Computed values

formula, case, functional, remark, result
amorphous In-Ga-Zn oxide (In:Ga:Zn = 1:1:4), "O atom (of a hydroxyl; neighbours Ga at 1.92 Å (which has 4 O), Zn at 2.09 Å (4 O), Zn at 2.14 Å (4 O); H at 1.004 Å; 1.0 Å from the defect) at interstitial H (charge +1; as a hydroxyl; nearest metals Ga at 2.5 Å, Zn at 2.5 Å, Zn at 2.5 Å, Zn at 2.6 Å and Zn at 2.9 Å), 1 eV broadening, energy scale calibrated to ZnO's measured peak", r2SCAN with a full core hole, such values missed their lab check; a learned potential made the glass, O K-edge absorption onset at a cross section of 0.25 Mb 534.19 eV; center of mass of the O K-edge XAS spectrum between 528 and 548 eV 539.35 eV; energy position of peak 1 of 2 in the O K-edge X-ray absorption near-edge structure 537.6 eV; O K-edge NEXAFS peak energy (2nd peak out of 2) 539.7 eV
"InGaZnO4 (amorphous, low density, 5.53 g/cm³)", "O atom (neighbours Zn at 1.91 Å (which has 4 O), Zn at 2.04 Å (5 O), Zn at 2.06 Å (4 O), In at 2.14 Å (6 O)), quenched, defect-free, sample ID 1, 1 eV broadening applied, energy calibrant: measured ZnO peak", LAK with a full core hole on r2SCAN geometries, such values missed their lab check; a learned potential made the glass, O K-edge absorption onset at a cross section of 0.25 Mb 531.96 eV; center of mass of the O K-edge XAS spectrum between 528 and 548 eV 538.37 eV; energy position of peak 1 of 4 in the O K-edge X-ray absorption near-edge structure 534.2 eV; O K-edge NEXAFS peak energy (2nd peak out of 4) 539.0 eV; O K-edge photoabsorption peak location (no. 3 of 4) 543.3 eV; photon energy of the 4th of 4 absorption maxima at the oxygen K edge 546.0 eV
amorphous indium gallium zinc oxide with an atomic ratio of In:Ga:Zn = 1:1:2, "O atom (neighbours Ga at 1.89 Å (which has 5 O), Zn at 1.97 Å (4 O), Zn at 2.08 Å (5 O), In at 2.18 Å (5 O)), quenched, defect-free, sample ID 4, 1 eV broadening applied, energy calibrant: measured ZnO peak", r2SCAN with half a core hole, such values missed their lab check; a learned potential made the glass, O K-edge absorption onset at a cross section of 0.25 Mb 531.85 eV; center of mass of the O K-edge XAS spectrum between 528 and 548 eV 539.15 eV; energy position of peak 1 of 3 in the O K-edge X-ray absorption near-edge structure 535.5 eV; O K-edge NEXAFS peak energy (2nd peak out of 3) 539.2 eV; O K-edge photoabsorption peak location (no. 3 of 3) 541.6 eV
amorphous indium gallium zinc oxide with an atomic ratio of In:Ga:Zn = 5:1:3, "O atom (of a hydroxyl; neighbours Ga at 1.96 Å (which has 4 O), In at 2.27 Å (6 O), In at 2.30 Å (6 O); H at 1.001 Å; 1.0 Å from the defect) at interstitial H (charge +1; as a hydroxyl; nearest metals Zn at 2.4 Å, In at 2.6 Å, Ga at 2.6 Å, In at 2.8 Å and In at 3.1 Å), 1 eV smearing, energy calibration from the experimental ZnO peak position", r2SCAN with half a core hole, such values missed their lab check; a learned potential made the glass, O K-edge absorption onset at a cross section of 0.25 Mb 533.76 eV; center of mass of the O K-edge XAS spectrum between 528 and 548 eV 540.11 eV; energy position of peak 1 of 2 in the O K-edge X-ray absorption near-edge structure 536.2 eV; O K-edge NEXAFS peak energy (2nd peak out of 2) 540.5 eV
amorphous indium gallium zinc oxide with an atomic ratio of In:Ga:Zn = 3:1:1, "O atom (neighbours In at 2.03 Å (which has 4 O), In at 2.11 Å (6 O), In at 2.11 Å (6 O)), quenched, defect-free, sample ID 3, 1 eV broadening applied, energy calibrant: measured ZnO peak", LAK with a full core hole on r2SCAN geometries, such values missed their lab check; a learned potential made the glass, O K-edge absorption onset at a cross section of 0.25 Mb 531.16 eV; center of mass of the O K-edge XAS spectrum between 528 and 548 eV 538.10 eV; energy position of peak 1 of 4 in the O K-edge X-ray absorption near-edge structure 533.1 eV; O K-edge NEXAFS peak energy (2nd peak out of 4) 535.5 eV; O K-edge photoabsorption peak location (no. 3 of 4) 537.4 eV; photon energy of the 4th of 4 absorption maxima at the oxygen K edge 546.4 eV
amorphous InGaO_x (In/Ga = 1/1), "O atom (neighbours Ga at 1.84 Å (which has 4 O), In at 2.08 Å (5 O), In at 2.10 Å (5 O)), quenched, defect-free, sample ID 3, 1 eV broadening applied, energy calibrant: measured ZnO peak", r2SCAN with half a core hole, such values missed their lab check; a learned potential made the glass, O K-edge absorption onset at a cross section of 0.25 Mb 531.77 eV; center of mass of the O K-edge XAS spectrum between 528 and 548 eV 539.05 eV; energy position of peak 1 of 3 in the O K-edge X-ray absorption near-edge structure 533.2 eV; O K-edge NEXAFS peak energy (2nd peak out of 3) 539.1 eV; O K-edge photoabsorption peak location (no. 3 of 3) 546.0 eV
amorphous indium gallium zinc oxide with an atomic ratio of In:Ga:Zn = 2:1:2, "random O atom, in the absence of defects", LAK with a full core hole on r2SCAN geometries, such values missed their lab check; a learned potential made the glass, "mean of 32 site-resolved O K-edge NEXAFS onsets (threshold of 0.25 Mb, spectra broadened by 1 eV and calibrated to the experimental peak of ZnO) 531.90 eV; lowest O K-edge XAS onset energy among 32 sites (at a cross section of 0.25 Mb, broadened by 1 eV, aligned to the experimental ZnO peak) 530.90 eV; max E_onset of the O K edge (32 sites, σ_abs = 0.25 Mb, broadening 1 eV, aligned to exp. ZnO peak) 532.96 eV; standard deviation (1σ) of the O K-edge absorption onset over 32 sites 0.51 eV; O K-edge absorption onset averaged over the 4 sites bonded to 2 Ga and 1 Zn (0.25 Mb threshold, 1 eV broadening, calibrated to the measured ZnO peak) 532.53 eV; O K-edge absorption onset averaged over the 3 sites bonded to 1 Ga and 3 Zn (0.25 Mb threshold, 1 eV broadening, calibrated to the measured ZnO peak) 532.65 eV"
amorphous InZnO_x (In/Zn = 1/1), "O atom (neighbours In at 2.05 Å (which has 5 O), In at 2.09 Å (5 O), In at 2.18 Å (6 O); 2.54 Å from the defect) at an O vacancy (charge 0; the missing O was bonded to 4 In; nearest metals In at 1.9 Å, In at 2.1 Å, In at 2.2 Å, In at 2.4 Å and Zn at 3.5 Å), 1 eV smearing, energy calibration from the experimental ZnO peak position", LAK with a full core hole on r2SCAN geometries, such values missed their lab check; a learned potential made the glass; it may ionize in a larger cell, O K-edge absorption onset at a cross section of 0.25 Mb 531.25 eV; center of mass of the O K-edge XAS spectrum between 528 and 548 eV 538.21 eV; energy position of peak 1 of 2 in the O K-edge X-ray absorption near-edge structure 532.7 eV; O K-edge NEXAFS peak energy (2nd peak out of 2) 537.2 eV
amorphous indium gallium zinc oxide with an atomic ratio of In:Ga:Zn = 5:1:6, "O atom (of a hydroxyl; neighbours Zn at 2.09 Å (which has 4 O), In at 2.32 Å (6 O), In at 2.39 Å (5 O); H at 0.968 Å; 0.97 Å from the defect) at interstitial H (charge +1; as a hydroxyl; nearest metals Zn at 2.6 Å, In at 2.7 Å, In at 2.7 Å, In at 2.9 Å and Zn at 2.9 Å), 1 eV smearing, energy calibration from the experimental ZnO peak position", LAK with a full core hole on r2SCAN geometries, such values missed their lab check; a learned potential made the glass, O K-edge absorption onset at a cross section of 0.25 Mb 532.49 eV; center of mass of the O K-edge XAS spectrum between 528 and 548 eV 538.90 eV; energy position of peak 1 of 3 in the O K-edge X-ray absorption near-edge structure 534.5 eV; O K-edge NEXAFS peak energy (2nd peak out of 3) 538.5 eV; O K-edge photoabsorption peak location (no. 3 of 3) 541.0 eV
amorphous indium gallium zinc oxide with an atomic ratio of In:Ga:Zn = 10:1:1, "O atom (neighbours In at 2.07 Å (which has 5 O), In at 2.12 Å (5 O), In at 2.16 Å (5 O); 2.6 Å from the defect) at an O vacancy (charge +2; the missing O was bonded to 3 In and 1 Zn; nearest metals Zn at 2.3 Å, In at 2.3 Å, In at 2.4 Å, In at 2.7 Å and Zn at 3.1 Å), 1 eV smearing, energy calibration from the experimental ZnO peak position", LAK with a full core hole on r2SCAN geometries, such values missed their lab check; a learned potential made the glass, O K-edge absorption onset at a cross section of 0.25 Mb 530.55 eV; center of mass of the O K-edge XAS spectrum between 528 and 548 eV 538.46 eV; energy position of peak 1 of 2 in the O K-edge X-ray absorption near-edge structure 532.1 eV; O K-edge NEXAFS peak energy (2nd peak out of 2) 539.4 eV
amorphous indium gallium zinc oxide with an atomic ratio of In:Ga:Zn = 4:1:1, "O atom (neighbours Zn at 1.92 Å (which has 4 O), In at 2.16 Å (6 O), In at 2.17 Å (6 O), In at 2.24 Å (5 O)), quenched, defect-free, sample ID 4, 1 eV broadening applied, energy calibrant: measured ZnO peak", LAK with a full core hole on r2SCAN geometries, such values missed their lab check; a learned potential made the glass, O K-edge absorption onset at a cross section of 0.25 Mb 532.13 eV; center of mass of the O K-edge XAS spectrum between 528 and 548 eV 538.13 eV; energy position of peak 1 of 3 in the O K-edge X-ray absorption near-edge structure 533.6 eV; O K-edge NEXAFS peak energy (2nd peak out of 3) 536.5 eV; O K-edge photoabsorption peak location (no. 3 of 3) 538.2 eV
amorphous indium gallium zinc oxide with an atomic ratio of In:Ga:Zn = 4:2:3, "O atom (neighbours Ga at 1.88 Å (which has 4 O), In at 2.05 Å (5 O), In at 2.06 Å (5 O); 2.43 Å from the defect) at an O vacancy (charge 0; the missing O was bonded to 3 In and 1 Zn; nearest metals Zn at 1.8 Å, In at 2.1 Å, In at 2.6 Å, In at 2.7 Å and Ga at 3.1 Å), 1 eV smearing, energy calibration from the experimental ZnO peak position", LAK with a full core hole on r2SCAN geometries, such values missed their lab check; a learned potential made the glass, O K-edge absorption onset at a cross section of 0.25 Mb 531.33 eV; center of mass of the O K-edge XAS spectrum between 528 and 548 eV 538.53 eV; energy position of peak 1 of 5 in the O K-edge X-ray absorption near-edge structure 532.8 eV; O K-edge NEXAFS peak energy (2nd peak out of 5) 534.9 eV; O K-edge photoabsorption peak location (no. 3 of 5) 537.0 eV; photon energy of the 4th of 5 absorption maxima at the oxygen K edge 539.5 eV